First-principles data

Task: estimate the r2SCAN+rVV10 result for the Fm-3m Au(111)/I41/a SrZnF4(101) interface (remark: this method failed a lab check: work of separation).
Answer: ideal work of separation (W_sep) 0.573 J m-2

Q: What does r2SCAN+rVV10 give for the R3m BaTiO3(11-20)/I-42d CuInS2(101) interface, fit 2?
A: The ideal work of separation (W_sep) is 0.839 J m-2 and the shortest nearest-neighbour distance across the interface is 2.13 Å.

Task: estimate the r2SCAN+rVV10 result for the R-3m KErS2(0001)/Pbam Pb3O4(110) interface.
Answer: ideal work of separation (W_sep) 0.263 J m-2, shortest nearest-neighbour distance across the interface 2.81 Å and interfacial dipole energy -1.85 eV

Task: estimate the r2SCAN+rVV10 result for the Pm-3n Nb3Ge(111)/P63/mmc Ru(0001) interface.
Answer: ideal work of separation (W_sep) 4.36 J m-2, shortest nearest-neighbour distance across the interface 2.47 Å and contact potential Vc -1.48 eV

Q: What does r2SCAN+rVV10 give for Cmcm ZrSi2(010) on Cmcm HfSi2(010), fit 2?
A: The ideal work of separation (W_sep) is 4.93 J m-2, the shortest nearest-neighbour distance across the interface is 2.74 Å and the contact potential Vc is -0.367 eV.

Task: estimate the r2SCAN+rVV10 result for the Pm-3m MgPd(110)/P-6m2 WC(11-20) interface, fit 4.
Answer: ideal work of separation (W_sep) 2.97 J m-2, shortest nearest-neighbour distance across the interface 2.06 Å and contact potential Vc -0.623 eV

Q: What does r2SCAN+rVV10 give for Im-3m Nb(110) on I23 Bi12SiO20(110) (remark: this method failed a lab check: work of separation)?
A: The ideal work of separation (W_sep) is 3.56 J m-2.

Task: estimate the r2SCAN+rVV10 result for Im-3m Na(100) on P42/mnm CoGa3(001).
Answer: ideal work of separation (W_sep) 1.49 J m-2, shortest nearest-neighbour distance across the interface 2.85 Å and contact potential Vc -1.96 eV